First-principles data

Calculations on the Ti_Al-O_i pair in cubic aluminum (Al) (Fm-3m, no. 225) (3.48 Å pair in a 108-site cell, 2 host atoms common to both first shells, O–Al coordination number 4) with r2SCAN meta-GGA yield an excess relaxation volume of the pair over the two separated defects combined of 0.8 Å³, a maximum host-atom displacement of 0.20 Å, a Ti Bader charge of 0.90 e, a minimum Ti-Al distance of 2.76 Å, an off-center displacement of Ti of 0.08 Å and an O Bader charge of -1.86 e.
Calculations on an interstitial carbon atom paired with a substitutional sulfur atom on the copper site in cubic copper (Cu) (Fm-3m, no. 225) (108-site supercell, pair separation 4.03 Å, 1 common host neighbor, C coordinated by 6 Cu) with r2SCAN meta-GGA yield an excess relaxation volume of the pair over the two separated defects combined of 0.1 Å³, a maximum host-atom displacement of 0.13 Å, a C Bader charge of -0.93 e, a minimum C-Cu distance of 1.90 Å, a S Bader charge of -0.76 e and a minimum S-Cu distance of 2.48 Å.